When C on O's site next to Mg on Si's site in α-quartz SiO2 (space group P3221) (in its lowest form at each charge) is calculated with r2SCAN (remark: the spin is unsure; its two charges lie on unlike sites or axes; not checked against measurements), the (0/-) level relative to the valence band maximum is 4.34 eV.
When a single interstitial Ni atom in a-Hf₂Si₂O₅N₂ (cell average, taking the minimum-energy configuration from each cell) is calculated with r2SCAN (remark: not checked against measurements; a learned potential made the glass; charge or spin leaves the guest in some cells; inside a band), the (3+/2+) level relative to the valence band maximum is -0.17 eV.
We ran DD-r2SCAN on Ge on Al's site next to Hf on Al's site in wurtzite AlN (space group P63mc) (in its lowest form at each charge) (remark: not checked against measurements) and found that its (0/-) level relative to the valence band maximum is 5.26 eV, its pressure derivative of the (0/-1) level position above the valence-band maximum is 6 meV/GPa and its ∂(E_CBM − ε(0/-1))/∂P is 37 meV/GPa.
We ran HISS on oxygen on the nitrogen site (O_N) in sinoite (disilicon dinitride oxide) (total magnetic moment 0 μB for q = -1 and 1 μB for q = -2, metastable configuration at q = -2) (remark: one charge is never the lowest (negative U); this method missed its lab check) and found that its (-/2-) level relative to the valence band maximum is 7.38 eV and its (-/2-) level's depth below the conduction band minimum is 0.05 eV.